DFT results

With r2SCAN+rVV10, we obtain for a neutral Si atom on C's site in clean diamond(001)-2×1 (periodic surface cell, 1.01 nm²) a bond length averaged over all bonds from a second-atomic-layer Si atom to the host lattice of 1.79 Å, an average Si–host bond length, fourth atomic layer, between dimer rows of 1.76 Å, a d_avg of the Si–host bonds with Si in atomic layer 6 of 1.72 Å and an average Si–host bond length, ninth atomic layer of 1.72 Å. With r2SCAN ΔSCF on r2SCAN+rVV10 geometries, we obtain for a C atom (bonded to 2 H, N and C; one of 4 alike) of intact adsorbed Hf(NEtMe)4 on (-111)-oriented monoclinic ZrO2 after surface hydroxylation (4.5 × 10¹⁴ OH/cm² in bridging sites) (0.75 nm⁻² coverage) (remark: not checked against measurements; at best metastable, as a reacted form is lower; a bond of the surface opens) a C 1s binding energy shift relative to C bonded to 2 H, N and C in gas-phase Hf(NEtMe)4 of -1.17 eV, a ΔEIS(C 1s) relative to C bonded to 2 H, N and C in gaseous Hf(NEtMe)4 of 0.01 eV and a carbon 1s core-level shift, final-state component, relative to C bonded to 2 H, N and C in gaseous TEMAH of -1.18 eV. With RPBE on r2SCAN geometries, we obtain for an extra La atom in amorphous ZrB2 (relaxed from the largest voids, mean over sites) (remark: the same calculation in r2SCAN missed its lab check; a learned potential made the glass; other atoms move most in some hops; single hops understate the barrier to diffusion) a single-hop diffusion barrier, easiest hop of 2.17 eV and a saddle-point solution energy of the lowest-barrier hop vs. bulk La of 4.25 eV. With RPBE//rev-vdW-DF2, we obtain for the reaction EtCpH* → (EtCp)* + H* on Al-terminated Ni2Al3(10-11) (EtCpH: 1-ethylcyclopentadiene) (remark: not checked against measurements) an energy of reaction with all species adsorbed separately of -0.26 eV. With PBEsol, we obtain for Mg_4 on Si(100)-(2×1) fully terminated by H at one H per dimer atom (adsorbed without reacting with the surface) (remark: the same calculation in r2SCAN+rVV10 missed its lab check; rests on an intact structure that is metastable against reacting with the surface) a total energy difference, heaped or upright configuration minus flat-lying configuration of 0.41 eV. With rev-vdW-DF2//r2SCAN+rVV10, we obtain for the reaction H2O(g) → OH* + H* (dissociative adsorption; OH goes to the In atom and H to the P atom) at two top atoms that face each other across a trough (bare In and bare P) on clean (110) surface of InP (slab area 1.47 nm² per cell) (remark: not checked against measurements) an energy of adsorption of the unreacted species (exothermic taken as negative) of -0.85 eV and an energy change on forming the product from the separated reactants of -0.18 eV. Calculations on a free-standing (001) film of 6 cation layers cut from antipolar orthorhombic (Pbca) HfO2 (indexed on a 10.0 × 5.2 × 5.0 Å cell, bare, doped with 2 Y for Hf and 1 O vacancy per 52 Å² cell, dopants in the second cation layer) with r2SCAN+rVV10 (remark: not checked against measurements; includes a lasting rearrangement of the host; includes a move of the O vacancy to the surface; the k-mesh can miss a band edge) yield an IP (surface near the dopants) of 6.56 eV, an ionization potential on the side away from the dopants of 7.09 eV, an EA (surface nearest the dopants) of 2.79 eV, a depth of the conduction band minimum below the vacuum level of the far face of 3.32 eV and a computed VBM–CBM gap (counting any surface states) of 3.77 eV. Calculations on a Ga atom (neighbours O at 1.91, 1.94, 2.01 and 2.11 Å; H at 1.60 Å; nearest metal Ga at 3.11 Å; 1.6 Å from the defect) at interstitial H (charge -1; as H on metal; nearest metals Ga at 1.6 Å, Ga at 2.9 Å, In at 2.9 Å, In at 3.0 Å and Ga at 3.2 Å) in amorphous In-Ga oxide (In:Ga = 3:1) with r2SCAN ΔSCF (remark: not checked against measurements; a learned potential made the glass; usually not the lowest form at this charge; without the cell's charged background, about 0.2 eV higher per unit of positive charge) yield a gallium 2p core-level binding energy minus its mean value in the film without defects of -0.56 eV. Calculations on an In atom (bonded to 6 O; 3.21 Å from the defect) at an O vacancy with one H 2.2 Å away (charge -1; as H on metal; the missing O was bonded to 2 In and 1 Ga; the metals nearest to the vacant site are In at 1.4 Å, In at 1.9 Å, Ga at 2.9 Å, Zn at 3.0 Å and Ga at 3.1 Å) in low-density a-InGaZnO4 (ρ = 5.53 g/cm³) with HSE06 on r2SCAN geometries (remark: such values missed their lab check, which had only other elements; a learned potential made the glass; it may ionize in a larger cell; metals trap two of the electrons, and in HSE06 such forms are almost never as stable as charge +1) yield a nuclear quadrupole interaction constant C_Q(¹¹⁵In) of 279 MHz. Calculations on the reaction HCl* → Cl* + H* on Si-terminated NiSi2(111) precovered with 5.2 Cl per nm² (cell cross-section 1.15 nm^2) with harmonic transition-state theory on optB88-vdW//rev-vdW-DF2 (remark: the same calculation in rev-vdW-DF2 missed its lab check on clean surfaces' barriers) yield a log10(kf/s⁻¹) at 200 °C of 8.5, a log10(kf/s⁻¹) at 300 °C of 9.2, a log10(kf/s⁻¹) at 400 °C of 9.6 and a log₁₀(k_−1/s⁻¹), reverse step, per site with θ = 1 for each reacting adsorbate, T = 300 °C of 2.0. With HISS + one-dimensional multiphonon theory with HSE06 coupling, we obtain for a selenium vacancy in ZnSe (zinc(II) selenide) (spin-polarized, total moment 1 μB at charge state +1 and 0 μB at charge state 0) (remark: one charge is never the lowest (negative U); one vibration describes it poorly; other routes probably dominate; such values missed their lab check badly, and real capture can be far faster) a direct NMP hole capture cross section, 300 K, charge state 0 of 3.5e-15 cm². Calculations on the reaction 5 TiCpCl3(g) + 23 SiH4(g) → Ti5Si3(s) + 5 cyclo[CH(SiH3)CHCHCHCH](g) + 15 SiH3Cl(g) + 16 H2(g) with rev-vdW-DF2 (remark: this method missed its lab check, putting depositions too far uphill) yield a ΔE_elec of reaction of 6.09 eV, a ΔG_rxn (200 °C, each gas at 1 bar) of 0.88 eV, a ΔG_rxn (300 °C, each gas at 1 bar) of -0.10 eV and a ΔG_rxn (400 °C, each gas at 1 bar) of -1.15 eV.